With SCAN, we obtain for Mo₄GeC₂P in P6̄m2, hexagonal a density of states within about 0.2 eV of the Fermi level of 0.616 states/eV per atom.
With r2SCAN, we obtain for W3Co2Al3 in P-62m (+1.2% biaxial strain in the (11-20) plane) a density of states within about 0.2 eV of the Fermi level of 0.600 states/eV per atom, an energy relative to the unstrained cell of 3.797 meV/atom and a mean in-plane stress, positive in tension of 3.657 GPa.
Calculations on ordered Hf₂.₅Zr₀.₅ZnO in Amm2, orthorhombic (external pressure of 8 GPa) with r2SCAN+SOC yield a density of states within about 0.2 eV of the Fermi level of 0.556 states/eV per atom.
Calculations on Ti₄TaAl₅ in P4/mmm, tetragonal (biaxially strained by -1.6% in the (001) plane) with PBEsol yield a density of states within about 0.2 eV of the Fermi level of 0.777 states/eV per atom, an energy relative to the unstrained cell of 5.390 meV/atom and a mean in-plane stress, positive in tension of -3.499 GPa.